With HSEsol, we obtain for Cl3CsTl (space group Fm-3m) a calculated E_g of 1.75 eV. Experimentally, Cl3CsTl (perovskite) has an optical gap of 2.5 eV (approximate).